HSE06 (relaxed in HSE06) + transition-state theory with r2SCAN prefactors gives missing oxygen atom in a low-density amorphous InGaZnO₄ network of 4.75 g/cm³ (realization no. 5 of the 168-atom cell) (remark: a learned potential made the glass; not checked against measurements; corrected for the glass's own relaxation) an activation energy of the defect diffusion coefficient, charge +2, 100–400 °C of 1.42 eV and a log10 of the diffusion pre-exponential factor D0 in cm²/s, charge state +2, 100 to 400 °C of -1.7.